cassiterite (tin dioxide), (In_Sn + Al_Sn) complex, charge -1, spin 1/2, about Cs symmetry, nucleus: Sn with 6 O at 2.05 to 2.07 Å, 4.83 Å from the atom with the most spin / r2SCAN on HSE06 geometries (remark: the isotropic part lacks core polarization) / isotropic ¹¹⁹Sn hyperfine coupling a 17.3 MHz / axial ¹¹⁹Sn hyperfine coupling b (A∥ = a + 2b) 0.44 MHz